According to r2SCAN+U shifted to the HSE06 gap, MnCr3(PO4)6 (No. 1) has a refractive index at 589 nm (at 9° from a) of 1.66, a refractive index at 589 nm (at 36° from b) of 1.40 and a refractive index at 589 nm (nearly perpendicular to the ab plane) of 1.94.

At the r2SCAN shifted to the HSE06 gap level, CuMgPu2O8 (No. 65) shows a refractive index at 589 nm (along a) of 2.78, a refractive index at 589 nm (along b) of 2.41 and a refractive index at 589 nm (along c) of 3.96.

At the r2SCAN+rVV10 shifted to the HSE06 gap level, CuI2Br4 (No. 1) shows a refractive index at 589 nm (at 33° from c) of 0.99, a refractive index at 589 nm (at 54° from a) of 1.83 and a refractive index at 589 nm (at 36° from b) of 5.97.

According to r2SCAN+rVV10 shifted to the HSE06 gap, PdTeBr2 (No. 2) has a refractive index at 589 nm (at 29° from b) of 4.01, a refractive index at 589 nm (at 34° from a) of 4.20 and a refractive index at 589 nm (at 59° from a) of 5.25.

At the r2SCAN shifted to the HSE06 gap level, BaMg2(PO4)2 (P-3) shows a refractive index at 589 nm (across c) of 1.54 and a refractive index at 589 nm (along c) of 1.55.

According to r2SCAN+U+rVV10 shifted to the HSE06 gap, FeAl2Cl8 (No. 12) has a refractive index at 589 nm (along b) of 1.71, a refractive index at 589 nm (at 33° from c) of 1.75 and a refractive index at 589 nm (at 29° from a) of 1.76.

According to r2SCAN+U shifted to the HSE06 gap, Fe10OF19 (No. 38) has a refractive index at 589 nm (along a) of 1.78, a refractive index at 589 nm (along b) of 1.60 and a refractive index at 589 nm (along c) of 1.64.

According to r2SCAN shifted to the HSE06 gap, Li3SmAs2 (No. 164) has a refractive index at 589 nm (across c) of 4.10 and a refractive index at 589 nm (along c) of 3.34.